Compound; System; Method; Remark; Result
amorphous SiO2 with 4.1 OH per nm²; "reaction O-[C3H9Si]* + AlMe3 → O-AlMe2* + [C3H9Si]Me (AlMe3 = trimethylaluminium) at a full inhibitor layer of (dimethylamino)trimethylsilane (bound by SiMe3(NMe2) + H* → SiC3H9* + C2H7N; 2.8 per nm²), 1.45 nm² cell, gas at 10 Pa"; transition-state theory on r²SCAN+rVV10; "not checked against measurements; one patch of a glass that a learned potential made; the slab has a lower form; with estimated vibrations"; "log10 of the net rate per site in s⁻¹, ignoring competing reactions (150 °C) -18.1; log10 of the net rate per site in s⁻¹, ignoring competing reactions (250 °C) -15.3; log10 of the net rate per site in s⁻¹, ignoring competing reactions (350 °C) -13.4"
bare W(110); "reaction CoCp2 → C10H9Co* + H* (by C-H scission; CoCp2 = bis(cyclopentadienyl)cobalt), 1.13 nm² cell, gas at 10 Pa"; transition-state theory on r²SCAN+rVV10; "this method missed its lab check on sticking probabilities; assumes that the H is carried off; the adsorbed molecule has a nearly broken bond"; "log10 of the net rate per site in s⁻¹, ignoring competing reactions (150 °C) -2.0; log10 of the net rate per site in s⁻¹, ignoring competing reactions (250 °C) 1.0; log10 of the net rate per site in s⁻¹, ignoring competing reactions (350 °C) 3.1; log10 of the net rate per site in s⁻¹, ignoring competing reactions (450 °C) 4.0"
bare Mo(110) slab; "reaction MoO2Cl2 → MoO2Cl* + Cl* at a full inhibitor layer of ethanol (bound by EtOH → C2H5O* + ½ H2; 5.9 per nm²), less one molecule per cell,, cell footprint 1.54 nm², gas pressure set to 10 Pa"; transition-state theory on r²SCAN+rVV10; "not checked against measurements; an unconfirmed saddle; the product can fall back, so it assumes a further step that takes 1 s; the reference layer relaxed to a lower form; with estimated vibrations"; "log10 of the net rate per site in s⁻¹, ignoring competing reactions (250 °C) 0.8; log10 of the net rate per site in s⁻¹, ignoring competing reactions (400 °C) 0.6; log10 of the net rate per site in s⁻¹, ignoring competing reactions (550 °C) 0.5"
NH2/NH-terminated amorphous Si3N4 (4.3 NH2/nm², 4.3 NH/nm²); "reaction N-H* + MoO2Cl2 → N-MoO2Cl* + HCl at a full inhibitor layer of CF3C2H4SH (bound by CF3C2H4SH + NH2* → C3H4SF3* + NH3; 3.4 per nm²), less one molecule per cell,, cell footprint 1.16 nm², gas pressure set to 10 Pa"; transition-state theory on r²SCAN+rVV10; "not checked against measurements; a lower path may exist; its edge-sharing tetrahedra may be unusually reactive; one patch of a glass that a learned potential made; the reference layer relaxed to a lower form; the slab has a lower form; with estimated vibrations"; "log10 of the net rate per site in s⁻¹, ignoring competing reactions (250 °C) -2.7; log10 of the net rate per site in s⁻¹, ignoring competing reactions (400 °C) -2.3; log10 of the net rate per site in s⁻¹, ignoring competing reactions (550 °C) -2.0"
bare Ru(0001) slab; "reaction [C4H9S]* + Ta(NMe2)5 → NMe2* + [C4H9S]Ta(NMe2)4 (Ta(NMe2)5 = pentakis(dimethylamido)tantalum) at a full inhibitor layer of butanethiol (bound by BuSH → C4H9S* + ½ H2; 5.7 per nm²), cell footprint 1.57 nm², gas pressure set to 10 Pa"; transition-state theory on rev-vdW-DF2//r²SCAN+rVV10; "not checked against measurements; a surface atom is drawn up, over an unknown barrier; an inhibitor lifts off the surface, over an unknown barrier; from a constrained structure, not a true saddle; the final products' energy is unknown; with estimated vibrations"; "log10 of the net rate per site in s⁻¹, ignoring competing reactions (150 °C) -100.7; log10 of the net rate per site in s⁻¹, ignoring competing reactions (250 °C) -82.7; log10 of the net rate per site in s⁻¹, ignoring competing reactions (350 °C) -70.4"
amorphous HfO2 surface with an OH density of 6.7 nm⁻²; "reaction O-H* + Ru(EtCp)2 → O-Ru(EtCp)* + EtCpH (Ru(EtCp)2 = bis(ethylcyclopentadienyl)ruthenium) at a full inhibitor layer of aniline (bound by aniline + OH* → C6H6N* + H2O; 4.2 per nm²), less one molecule per cell,, cell footprint 1.19 nm², gas pressure set to 10 Pa"; transition-state theory on HSE06-D3(BJ)//r²SCAN+rVV10; "not checked against measurements; no saddle was found; one patch of a glass that a learned potential made; the products lie above the transition state; with estimated vibrations"; "log10 of the net rate per site in s⁻¹, ignoring competing reactions (150 °C) -15.3; log10 of the net rate per site in s⁻¹, ignoring competing reactions (250 °C) -12.1; log10 of the net rate per site in s⁻¹, ignoring competing reactions (350 °C) -10.3"
bare Cu(111) slab; "reaction Ru(EtCp)2 → C14H17Ru* + H* (by C-H scission; Ru(EtCp)2 = bis(ethylcyclopentadienyl)ruthenium) at a full inhibitor layer of benzenethiol (bound by PhSH → C6H5S* + ½ H2; 5.4 per nm²), less one molecule per cell,, cell footprint 1.48 nm², gas pressure set to 10 Pa"; transition-state theory on rev-vdW-DF2//r²SCAN+rVV10; "not checked against measurements; an unconfirmed saddle; assumes that the H is carried off; the inhibitors move aside, over an unknown barrier; with estimated vibrations"; "log10 of the net rate per site in s⁻¹, ignoring competing reactions (150 °C) -28.1; log10 of the net rate per site in s⁻¹, ignoring competing reactions (250 °C) -22.8; log10 of the net rate per site in s⁻¹, ignoring competing reactions (350 °C) -19.2"
amorphous Al2O3 surface with an OH density of 7.2 nm⁻²; reaction O-H* + Hf(MeCp)2Me2 → O-Hf(MeCp)2Me* + CH4 (Hf(MeCp)2Me2 = dimethylbis(methylcyclopentadienyl)hafnium), cell footprint 2.22 nm², gas pressure set to 10 Pa; transition-state theory on ωB97M-V//r²SCAN+rVV10; "r2SCAN+rVV10 missed its lab check on sticking probabilities; includes a surface proton's move; one patch of a glass that a learned potential made; the slab has a lower form"; "log10 of the net rate per site in s⁻¹, ignoring competing reactions (150 °C) 4.1; log10 of the net rate per site in s⁻¹, ignoring competing reactions (250 °C) 3.4; log10 of the net rate per site in s⁻¹, ignoring competing reactions (350 °C) 2.4; log10 of the net rate per site in s⁻¹, ignoring competing reactions (450 °C) 1.7"